BaSrSn2O4 in Pmm2 was studied in HSE06, where its E$_{mix}$ (ref. SrSnO$_{2}$ and BaSnO$_{2}$, both Pmmn) equals 14.24 meV atom⁻¹.